Simulation summary

crystal; symmetry; case; functional; result
CdHg3SeTe3; No. 25; neutral Hg on the Cd site, 32-atom cell, chemical potentials of the pure elements; PBEsol; energy of formation 0.41 eV
HfNbZrTiO8; No. 82; -; PBE; atomic volume 11.1 Å³ per atom